Within SevenNet-0 (machine-learned potential), intermetallic Zr₄RuPd (space group P4/mmm) is found to have a Hill-averaged shear modulus GH of 14.01 GPa, a modulus of elasticity (Hill average) of 40.49 GPa, a second-order elastic constant C11 of 159.2 GPa, a second-order elastic constant C12 of 129.0 GPa, a second-order elastic constant C13 of 105.7 GPa and a second-order elastic constant C33 of 131.2 GPa. Within PBEsol, In₃AlAs₂Sb₂ (space group Fmm2) is found to have a Hill-averaged shear modulus GH of 24.93 GPa, a modulus of elasticity (Hill average) of 64.35 GPa, a Poisson's ratio from the Hill-averaged bulk and shear moduli of 0.291, a calculated Vickers hardness (empirical relation) of 3.764 GPa, a polycrystalline longitudinal sound velocity of 3.989 km/s and a S-wave velocity of the polycrystalline material of 2.166 km/s. intermetallic TaV₂Mo₅ (space group I4/mmm) was studied in PET-OMAD-S (machine-learned potential), where its Hill-averaged shear modulus GH equals 70.54 GPa, its modulus of elasticity (Hill average) equals 191.9 GPa, its second-order elastic constant C11 equals 318.9 GPa, its second-order elastic constant C12 equals 209.9 GPa, its second-order elastic constant C13 equals 154.2 GPa and its second-order elastic constant C33 equals 380.9 GPa. Within SevenNet-l3i5 (machine-learned potential), HfMoSi2C4 (space group P3m1) (remark: doubtful: the cell is unstable against strain in DFT) is found to have a Hill-averaged shear modulus GH of 59.79 GPa, a modulus of elasticity (Hill average) of 161.7 GPa, a second-order elastic constant C11 of 306.9 GPa, a second-order elastic constant C12 of 143.8 GPa, a second-order elastic constant C13 of 105.9 GPa and a second-order elastic constant C33 of 321.9 GPa. TaZrMoP₃ (tantalum zirconium molybdenum phosphide) (space group R3) was studied in PBEsol, where its Hill-averaged shear modulus GH equals 123.1 GPa, its modulus of elasticity (Hill average) equals 304.6 GPa, its second-order elastic constant C11 equals 283.1 GPa, its second-order elastic constant C12 equals 106.0 GPa, its second-order elastic constant C13 equals 149.4 GPa and its second-order elastic constant C33 equals 410.3 GPa. intermetallic Hf₂MnRh (space group P4/mmm) was studied in PET-OMAD-S (machine-learned potential), where its Hill-averaged shear modulus GH equals 72.83 GPa, its modulus of elasticity (Hill average) equals 191.9 GPa, its second-order elastic constant C11 equals 282.6 GPa, its second-order elastic constant C12 equals 129.7 GPa, its second-order elastic constant C13 equals 112.2 GPa and its second-order elastic constant C33 equals 303.0 GPa. TaNbSi3C5 (space group P3m1) was studied in PET-OMat-S (machine-learned potential), where its Hill-averaged shear modulus GH equals 90.53 GPa, its modulus of elasticity (Hill average) equals 234.4 GPa, its second-order elastic constant C11 equals 348.4 GPa, its second-order elastic constant C12 equals 104.3 GPa, its second-order elastic constant C13 equals 104.6 GPa and its second-order elastic constant C33 equals 388.9 GPa. CaN₂Cl₂ (space group C2/m) was studied in MACE-MPA-0+D3(BJ) (machine-learned potential), where its Hill-averaged shear modulus GH equals 5.07 GPa, its modulus of elasticity (Hill average) equals 13.08 GPa and its Poisson's ratio from the Hill-averaged bulk and shear moduli equals 0.291. Within PET-OMAD-S (machine-learned potential), BaYAgSTe₂ (space group Cmcm) is found to have a Hill-averaged shear modulus GH of 26.64 GPa, a modulus of elasticity (Hill average) of 66.62 GPa, a highest zone-center phonon frequency of the computed cell of 243.4 cm⁻¹, a Poisson's ratio from the Hill-averaged bulk and shear moduli of 0.250, a polycrystalline longitudinal sound velocity of 3.614 km/s and a S-wave velocity of the polycrystalline material of 2.086 km/s. Within PBEsol, Na₂SbInTe₄ (space group P2/m) is found to have a Hill-averaged shear modulus GH of 17.03 GPa, a modulus of elasticity (Hill average) of 43.25 GPa, a Poisson's ratio from the Hill-averaged bulk and shear moduli of 0.270, a polycrystalline longitudinal sound velocity of 3.149 km/s, a S-wave velocity of the polycrystalline material of 1.768 km/s and a θD^el of 188.1 K. Within SevenNet-l3i5 (machine-learned potential), Mg₂HgZn₃Se₆ (magnesium mercury zinc selenide) (space group P3m1) is found to have a Hill-averaged shear modulus GH of 16.94 GPa, a modulus of elasticity (Hill average) of 45.46 GPa, a second-order elastic constant C11 of 74.55 GPa, a second-order elastic constant C12 of 36.16 GPa, a second-order elastic constant C13 of 31.52 GPa and a second-order elastic constant C33 of 82.71 GPa. AgGeNS (space group C2/c) was studied in r2SCAN, where its Hill-averaged shear modulus GH equals 10.73 GPa, its modulus of elasticity (Hill average) equals 29.28 GPa, its highest zone-center phonon frequency of the computed cell equals 899.1 cm⁻¹, its Poisson's ratio from the Hill-averaged bulk and shear moduli equals 0.365, its polycrystalline longitudinal sound velocity equals 3.282 km/s and its S-wave velocity of the polycrystalline material equals 1.514 km/s.